Computed values

[GGA-PBEsol] Au2CdSiSe2Te2 (space group C2) (remark: doubtful): mean electronic relative permittivity = 13.60, long-wavelength refractive index (mean over directions) = 3.687
[GGA-PBEsol] TiIrCu4 (space group F-43m): bulk modulus = 206 GPa